At the r²SCAN level, the V_O+H complex in a-GaSnO with Ga:Sn = 1:1 (averaged over sites, EF = CBM, ½O2 and ½H2 references) (remark: a learned potential made the glass; not checked against measurements; some of its traps are shallow in r2SCAN, and may ionise in a larger cell; at some sites another trap is over 1 eV lower) shows a charged-state formation energy (q = -1) of 4.71 eV.
According to ωB97M-V/SMD//B3LYP-D4, the aqueous cleavage of the W-O bond of WO2(OH)-OWO2OH (a cluster model of WO3) by H3PO4 (2 further explicit waters, etchant at 1 mol/L, a path on which the metal first binds the new group) (remark: this method missed its lab check; the change with temperature is unreliable; the metal has fewer neighbors than in many solids, so may react far more easily than its film; the metal may hold too few waters; ωB97M-V's barriers on metals are below measured ones; forms with a further bridge, which can be much lower, were left out) has a Gibbs free energy of activation ΔG‡ at 80 °C for the greatest climb from the reactants or any previously reached minimum (whether or not on the path) of 37.3 kJ mol⁻¹, a log10 k (Eyring, per bond, k in s⁻¹, 80 °C, 1 M etchant) of 7.3, a Gibbs free energy of activation ΔG‡ at 160 °C for the greatest climb from the reactants or any previously reached minimum (whether or not on the path) of 38.7 kJ mol⁻¹ and a log10 k (Eyring, per bond, k in s⁻¹, 160 °C, 1 M etchant) of 8.3.
According to r²SCAN, tetragonal TiO2 (I41/amd) (anatase, tension in the [100] direction, remaining stresses allowed to relax) (remark: past the first instability in r2SCAN) has an ε_trans (⊥ load, ⊥ [010]) at ε_axial = +20% of -3.2 %, an ε_trans (⊥ load, ⊥ [010]) at ε_axial = +22.5% of -3.2 %, an ε_trans (⊥ load, ⊥ [010]) at ε_axial = +25% of -3.1 % and an ε_trans (⊥ load, ⊥ [010]) at ε_axial = +27.5% of -3.0 %.
At the r2SCAN+rVV10 level, SiH3(NMe2) adsorbed on GaAs(100)-(2×2), ending in As dimers with one H each (0.78 intact molecules per nm²) shows a shortest non-bonded adsorbate N to surface H distance of 2.37 Å.